First-principles data

- LiNi2Si (space group Fm-3m), (110) surface, no spin: r2SCAN surface formation energy 1.4 J m-2
- LaMg2Si2 (space group #123): r2SCAN formation enthalpy -0.5 eV per atom
- L21 ScAu2In: PBEsol mass per unit volume 12.31 g cm⁻³, electronic DOS g(EF) 0.44 per eV per atom
- ThCr2Si2-type SrCo2Si2: r2SCAN+rVV10 cell volume per atom 16 Å³/atom
- ThMg2Si2 (space group #123), (111) face: r2SCAN electron work function 3.8 eV
- L21 Cu2ZrAl, (111) face: r2SCAN+rVV10 surface formation energy 2.1 J m-2
- YCu26 (space group #225): r2SCAN mass per unit volume 8.89 g cm⁻³, signed distance to the hull of all other phases (positive above) 83 meV atom⁻¹, atomization energy per atom 3.86 eV per atom, electronic DOS g(EF) 0.28 per eV per atom
- inverse perovskite La3InO, (100) face: r2SCAN+rVV10 surface formation energy 1.1 J m-2
- Mg26CrO27 (space group #139), (110) face: r2SCAN (remark: may be polar) surface formation energy 1.0 J m-2
- Ca15NiS16 (space group #139), spin polarisation off: r2SCAN cell volume per atom 23 Å³/atom
- Ga27As26N (space group #216): r2SCAN modulus of elasticity in shear 48 GPa, E 119 GPa
- Cu (copper): r2SCAN calculated bandgap 0.0 eV; vs measured: band gap = 0 eV (a metal, no gap)